{"formula": "orthorhombic AgSi4", "sg": "Fmmm, orthorhombic", "xc": "PET-OMAD-S (machine-learned potential)", "frequency of the highest optical mode at Γ in the computed cell [cm^-1]": 440.3}
{"formula": "trigonal NaCoAlF6", "sg": "P321, trigonal", "xc": "PBE+U", "mean atomic volume [Å3/atom]": 11.8}
{"formula": "ScInAlN3", "sg": "P3m1", "xc": "DFT (LDA)", "mean atomic volume [Å3/atom]": 10.5}
{"formula": "Sr2SnZrO6", "sg": "I4/m", "xc": "MACE-MPA-0 (machine-learned potential)", "mean atomic volume [Å3/atom]": 14.0}